| Crystal | Space group | Case | Theory | E_surf [J/m²] |
|---|---|---|---|---|
| Y2IrGa3 | Cm | (11-2) surface | r2SCAN+rVV10 | 1.4 |
| Sn15HfH64 | P1, triclinic | (010) facet | r2SCAN+rVV10 | 0.1 |
| InTh2 | I4/mcm, tetragonal | (312) facet | r2SCAN+rVV10 | 1.4 |
| HgAu4Pd7 | P-1, triclinic | (120) facet | RPBE | 0.9 |
| Hf2TaMn3 | P63/mmc | (10-10) surface | r2SCAN+rVV10 | 2.4 |
| SnPdSe2 | Pmn2_1, orthorhombic | (111) facet | RPBE | 0.2 |
| Ga4NiY | Cmcm, orthorhombic | (100) facet, ISPIN = 1 | r2SCAN | 1.2 |
| Mg2LaSi2 | P4/mmm, tetragonal | (111) facet | r2SCAN | 1.0 |
| Al6Co5 | Immm, orthorhombic | (011) facet | r2SCAN | 2.2 |
| HgAg2SiSe3S | Cm, monoclinic | (010) facet | r2SCAN+rVV10 | 0.5 |
| Mn4Al11 | P-1 | (01-1) surface | r2SCAN | 1.5 |
| Y3PtAg2 | P4/mmm | (213) surface | r2SCAN | 1.1 |